reaction AlCpI2* → AlCpI* + I* on Al/Sc-terminated Al3Sc(111)
functional: r2SCAN+rVV10//rev-vdW-DF2
remark: the same calculation in rev-vdW-DF2 missed its lab check
activation energy from the adsorbed reactant: 0.11 eV
transition-state energy relative to the gas-phase reactant: -2.27 eV

Si(CH3)(N(C(CH3)(NCH3))(CH3)) adsorbed on the (111) surface of nickel
functional: RPBE//rev-vdW-DF2
remark: the same calculation in rev-vdW-DF2 missed its lab check
E_form using CH4, NH3, SiH4 and H2 gases as references: 5.05 eV

gas-phase dissociative electron attachment e⁻ + InMe2(OCH2CF3) → InMe2 + OCH2CF3⁻
functional: ωB97M-V//ωB97X-D3(BJ)
remark: not checked against measurements
thermochemical reaction threshold ΔE(0 K): 1.26 eV

scandium-doped wurtzite GaN (25% of cation sites), (0001)-oriented film at +1% biaxial strain, single Ga36Sc12N48 special quasirandom structure, monodomain
functional: r2SCAN+rVV10
clamped-ion piezoelectric coefficient e33: -0.82 C/m2
internal-strain contribution to the piezoelectric constant e33: 2.63 C/m2
elastic stiffness coefficient C33, clamped-ion contribution: 370 GPa

adsorbate-free Ru(0001), Si atom (bonded to 3 Ru of the surface) of reacted SiH2I2 (split into Si (on Ru), 2 × H (on Ru) and 2 × I (on Ru)), areal coverage of 0.99 per square nanometer
functional: RPBE ΔSCF on r2SCAN+rVV10 geometries
remark: not checked against measurements; other products may be lower
ΔBE(Si 2p3/2) vs. Si bonded to 2 H and 2 I in SiH2I2(g) after adding Φ of the adsorbate-free surface: -4.44 eV

single-layer α-In2Se3, in a form with sixfold metals and the middle anion moved towards a lower metal, on its own relaxed lattice
functional: r2SCAN
remark: not checked against measurements
energy difference ΔE with respect to the polar phase: 33.36 meV per 5-atom cell

HfO4Zr (space group #7), Pt atom occupying a Hf lattice site, alloy with ordered site occupancies, energetically preferred defect structure taken separately for each charge
functional: HSE06
remark: not checked against measurements
ΔE_f (q = 0) at a hydrostatic volume change ΔV/V_0 = -1.5%: 34 meV
ΔE_f (q = 0) at a hydrostatic volume change ΔV/V_0 = +1.5%: -47 meV
formation energy at -2% (001) biaxial strain relative to the unstrained crystal, q = 0: 7 meV
formation energy at +2% (001) biaxial strain relative to the unstrained crystal, q = 0: -116 meV
ΔE^f (q = 0, σ ∥ [100], ε = -1%): 38 meV
ΔE^f (q = 0, σ ∥ [100], ε = +1%): -51 meV

diamond cubic Si, pair made of a substitutional Sn dopant and a substitutional Zn dopant, charge -1, spin 1/2, about C3v symmetry, nucleus: Zn with 3 Si at 2.33 to 2.34 Å and 1 Sn at 2.66 Å, part of the defect, 2.66 Å from the atom with the most spin
functional: r2SCAN on HSE06 geometries
remark: the isotropic part lacks core polarization
isotropic hyperfine coupling constant of ⁶⁷Zn: 8.59 MHz
axial hyperfine parameter b(⁶⁷Zn) (where A∥ = a + 2b): 9.99 MHz

clean (001)-oriented C54 TiSi2 surface, C atom (bonded to 3 H and C; 3.4 Å above the adsorbate-free surface's top heavy atom) of intact adsorbed AlEt3, areal coverage of 0.64 per square nanometer
functional: RPBE ΔSCF on r2SCAN+rVV10 geometries
remark: its lab check passed, but had no case like this; the thin slab distorts; the surface is metastable, as it has a lower form
carbon 1s electron binding energy below the Fermi level after calibration against a single experimental peak: 285.06 eV

Cu native-oxide surrogate, Cu2O(100) with 5.6 bridging OH per square nanometer, reaction [C4H9S]* + Ru(EtCp)2 → EtCp* + [C4H9S]Ru(EtCp) (Ru(EtCp)2 = bis(ethylcyclopentadienyl)ruthenium) at a full inhibitor layer of butanethiol (bound by BuSH + OH* → C4H9S* + H2O; 5.6 per nm²), less one molecule per cell,, 1.43 nm² supercell
functional: rev-vdW-DF2//r2SCAN+rVV10
remark: not checked against measurements; a structure isn't fully relaxed; a surface atom is drawn up, over an unknown barrier; from a constrained structure, not a true saddle
saddle-point energy relative to the isolated reactants: 4.55 eV
activation barrier relative to the adsorbed state: 5.16 eV

CHCCH on Al-terminated RuAl(100)
functional: rev-vdW-DF2
remark: this method missed its lab check
ΔE_form (ref. CH4(g) and H2(g)): 4.24 eV

GaF3 (01-12) with one GaF3 unit added, reaction Ga(CH3)* + 2 F* → GaF2(CH3)(g) at the added Ga atom (originally bonded to 6 F), 2.01 nm² surface cell
functional: ωB97M-V//r2SCAN+rVV10
remark: not checked against measurements
energy required for desorption of the etch product: 2.84 eV